formula	system	functional	remark	length of the new silicon–bromine bond in the reaction product [Å]	length of the new germanium–hydrogen bond in the reaction product [Å]
Si0.5Ge0.5(100), with OH on each dimer's Si and H on its Ge, on alternate sides of the row	etch step (*Ge)(*GeH)(*Si)Si(OH) + HBr(g) → (*Ge)(*Si)SiBr(OH) + *GeH2 (HBr breaking the Si-Ge dimer bond), at the Si that starts bonded to O at 1.66, Si at 2.36, Ge at 2.40 and Ge at 2.46 Å, whose 2.46 Å bond breaks, 1.22 nm² cell	r2SCAN+rVV10	one random arrangement of the alloy	2.25	1.53